DFT results

- Bi2 La3 S1 (P-3m1, no. 164): DFT (PBEsol) DOS within ~0.2 eV of E_F 0.395 states/eV per atom, arithmetic mean of the Voigt and Reuss shear moduli 32.82 GPa, aggregate Young's modulus Y (VRH) 83.63 GPa, c11 102.9 GPa, c12 33.99 GPa, c13 49.05 GPa
- P1 Se2 Y3, thin (10-10)-oriented layer, ~14 Å thick ({211} of the parent cubic lattice), outermost Y replaced by In: MS-B86bl DOS within ~0.2 eV of E_F 0.207 states/eV per atom
- As1 Ba2 Ge1 Pt6 (R-3m, no. 166), (11-20) slab, 13.4 Å thin film: r2SCAN meta-GGA DOS within ~0.2 eV of E_F 0.319 states/eV per atom
- Cr5 Fe3 (Cmmm, no. 65): EV93 DOS within ~0.2 eV of E_F 0.730 states/eV per atom, spin polarization around the Fermi energy 18.61 %, maximum spin magnetic moment on a single atom 2.442 Bohr magnetons
- Po1 Zr1 (P63/mmc, no. 194), (10-10) slab, 6.5 Å thin film: r²SCAN+SOC (remark: doubtful) DOS within ~0.2 eV of E_F 0.351 states/eV per atom
- Zr3Au2Zn4 (C2/m), (001) surface, 7.0 Å film: HSE06 hybrid DFT DOS within ~0.2 eV of E_F 0.487 states/eV per atom
- Ga1 Ni2 V1 (I4/mmm, no. 139), (100) slab, 3.9 Å thin film: DFT-LDA DOS within ~0.2 eV of E_F 0.836 states/eV per atom
- Co1 Ni4 (R-3m, no. 166), (10-11) slab, 4.2 Å thin film: DFT (PBEsol) DOS within ~0.2 eV of E_F 1.627 states/eV per atom, spin polarization around the Fermi energy -79.63 %, maximum spin magnetic moment on a single atom 1.827 Bohr magnetons
- Sc4ZrAg (P4/mmm), (101) surface, 9.3 Å film: SG4 DOS within ~0.2 eV of E_F 1.516 states/eV per atom
- MoRuAl (I4mm), (110) surface, 8.3 Å film: HSE12s DOS within ~0.2 eV of E_F 0.486 states/eV per atom
- Sc2Cr2CSi2 (C2/m), (010) surface, 8.6 Å film: HISS DOS within ~0.2 eV of E_F 0.260 states/eV per atom
- Al8 Fe1 Rh2 (Immm, no. 71), (001) slab, 10.7 Å thin film: r²SCAN+rVV10 (remark: not the ground state; doubtful) DOS within ~0.2 eV of E_F 0.273 states/eV per atom
- Ge1 Ni1 Zr1 (P63mc, no. 186), (10-10) slab, 10.6 Å thin film: MGGAC DOS within ~0.2 eV of E_F 0.594 states/eV per atom
- ordered YAs0.2Sb0.8 (I4/mmm, no. 139), (100) slab, 8.6 Å thin film: r²SCAN+SOC DOS within ~0.2 eV of E_F 0.164 states/eV per atom
- ordered Hf0.25Ti0.75As0.5P0.5 (P3m1, no. 156): optB88-vdW DOS within ~0.2 eV of E_F 0.361 states/eV per atom
- Ba8Ca (I4/mmm), (100) surface, 6.4 Å film: HSE12s DOS within ~0.2 eV of E_F 1.929 states/eV per atom
- Bi2 Rh2 Sr1 (P21/m, no. 11), (010) slab, 9.5 Å thin film: DFT (PBEsol) DOS within ~0.2 eV of E_F 0.740 states/eV per atom
- Y3C2 (P-3m1): HSE06 hybrid DFT DOS within ~0.2 eV of E_F 0.253 states/eV per atom
- In1 Sc1 Zr1 (P63/mmc, no. 194): HSEsol+SOC (remark: doubtful: the cells may differ in a second way, such as a distortion that only some of them made, so their differences needn't come from the stated change) DOS within ~0.2 eV of E_F 1.123 states/eV per atom
- Cr2 Mn3 V4 (P-3m1, no. 164), (0001) slab, 14.9 Å thin film: r2SCAN meta-GGA DOS within ~0.2 eV of E_F 0.773 states/eV per atom
- Ca1 Cu1 P2, thin (100)-oriented layer, ~10 Å thick, indexed on the ordered crystal's axes, outermost Ca replaced by La: TASK DOS within ~0.2 eV of E_F 0.337 states/eV per atom, spin polarization around the Fermi energy 11.41 %, maximum spin magnetic moment on a single atom 0.078 Bohr magnetons
- Al3 Cu3 Ir2 (P3m1, no. 156): DFT-LDA DOS within ~0.2 eV of E_F 0.325 states/eV per atom
- Cu5 Ge1 (C2/m, no. 12), (100) slab, 7.6 Å thin film: HSE06 hybrid DFT (remark: doubtful) DOS within ~0.2 eV of E_F 0.197 states/eV per atom
- Cu1 Dy1 O1 Se1 (P4/nmm, no. 129): r2SCAN meta-GGA (remark: not the ground state) DOS within ~0.2 eV of E_F 1.307 states/eV per atom, spin polarization around the Fermi energy -89.97 %, maximum spin magnetic moment on a single atom 4.808 Bohr magnetons
- Ge3 Ti2 Zn1 (Amm2, no. 38), (010) slab, 7.3 Å thin film: r2SCAN meta-GGA (remark: doubtful: the cells may differ in a second way, such as a distortion that only some of them made, so their differences needn't come from the stated change) DOS within ~0.2 eV of E_F 0.610 states/eV per atom
- TaSe2 (P-6m2), sheet, 4 layers: rev-vdW-DF2 DOS within ~0.2 eV of E_F 0.809 states/eV per atom
- Al1 Mg2 Zn2 (P4/mbm, no. 127), (100) slab, 13.2 Å thin film: r2SCAN meta-GGA DOS within ~0.2 eV of E_F 0.401 states/eV per atom
- As2 Ca1 Rh1 Ru1 (I-4m2, no. 119), (100) slab, 6.1 Å thin film: MS-B86bl DOS within ~0.2 eV of E_F 0.421 states/eV per atom
- kotulskite (PdTe) (P63/mmc), (10-10) surface, 14.4 Å film: SOGGA DOS within ~0.2 eV of E_F 0.467 states/eV per atom
- Ag2 Al1 Pd2 (I4/mmm, no. 139): r2SCAN meta-GGA DOS within ~0.2 eV of E_F 0.250 states/eV per atom
- SrMgAg2Ga2 (P-3m1), (11-20) surface, 9.0 Å film: mTASK (remark: doubtful) DOS within ~0.2 eV of E_F 0.436 states/eV per atom
- Ag1 Cu2 Ga1 Sc4 (R-3m, no. 166), (10-10) slab, 5.4 Å thin film: vdW-DF2 DOS within ~0.2 eV of E_F 0.948 states/eV per atom